| Crystal | Symmetry | Method | Total magnetic moment per atom [μB/atom] |
|---|---|---|---|
| potassium protactinium uranium telluride (K3PaU2Te6) | C2/m | r2SCAN+rVV10 | 0.0 |